Computed values

| Crystal | System | Method | Remark | Barrier for the same area of wall without the defect [eV] |
|---|---|---|---|---|
| wurtzite AlN with Ta replacing Al at the 180° domain wall on (10-10) | the zigzag inversion boundary IDB*, charge +2, one defect per 93 Å² of wall, wall moving held flat | r2SCAN on r2SCAN+rVV10 geometries | not checked against measurements | 3.110 |